According to r2SCAN meta-GGA, a neutral titanium monovacancy (V_Ti) in TiRh₂Pd [P4/mmm] (32-atom cell) has an average outward movement of the atoms coordinating the defect site of -0.011 Å and a largest atomic shift in the host crystal of 0.043 Å.
According to HISS, Co2Ga2Sn [P-3m1] has a density of states N(E) averaged over approximately E_F ± 0.4 eV of 0.461 states/eV per atom.
According to r²SCAN+rVV10+SOC, the (100) surface of CaLa2Pd [Pnma] (11.1 Å film) has an E_vac − E_F of 2.8 eV.
According to SG4, stannite-type Cu₂ZnGeTe₄ has a calculated ε(lowest unoccupied) − ε(highest occupied) of 0.000 eV.
At the MACE-MPA-0 (machine-learned potential) level, neutral platinum on the aluminum site (Pt_Al) in MgPt₆Al [P4/mmm] (32-atom cell, from the pure elements) shows a defect formation enthalpy ΔH_f of 2.8 eV.
According to PET-MAD-S 1.6 (machine-learned potential), the AuSb(110) surface [Fm-3m] (8.0 Å film) has a γ_surf of 0.5 J m⁻².
According to HSEsol, a sheet of MnPt3O8 [R-3m] (2 layers) (remark: not the ground state) has an E_vac − E_VBM of 8.5 eV.
According to PET-OMat-S (machine-learned potential), sulfur substituting for phosphorus (S_P) in Be₂GeSiP₄ [I-4] (1 in 16) has a substitution energy of 0.1 eV.
At the HSE06 hybrid DFT level, the BaCdAsF(100) surface [P4/nmm] (6.6 Å film) shows an electron affinity of 2.7 eV.
According to DFT (PBEsol), the Fe₄CoPdNi₂(100) surface [I4mm] (9.0 Å film) has a net magnetization of 1.8 μB/atom.
At the DFT (PBEsol) level, a (110) film of LiCl (about 12 Å thick, with Cu for the outermost Li) shows a calculated electronic band gap of 2.5 eV.
At the r²SCAN+SOC level, Zn substituting for In (10-fold site) in BaIr2In9 [P6/mmm] (1 in 18) shows a density of states N(E) averaged over approximately E_F ± 0.4 eV of 0.207 states/eV per atom.
At the HSE06 hybrid DFT level, the AcHO₂(100) surface [P2₁/m] (13.0 Å film) shows a height difference between the highest and lowest nuclei in the film of 12.79 Å and a min. internuclear distance of 0.959 Å.
According to r2SCAN meta-GGA, Ge₂TeS₃ [C2] has a cell volume per atom of 27 Å3/atom.
According to HSE06 hybrid DFT, MgHf₂Ir₃ [P4/mmm] has a calculated electronic band gap of 0.0 eV.
At the HSE06 hybrid DFT level, silver substituting for magnesium (Ag_Mg) in MgHgSi₂P₄ [I-4] (1 in 8) shows a calculated maximum bandgap in the neighbourhood of the Fermi energy of 1.461 eV, a total magnetization of the cell of 1 μ_B and a largest local magnetic moment (spin contribution) of 0.127 μ_B.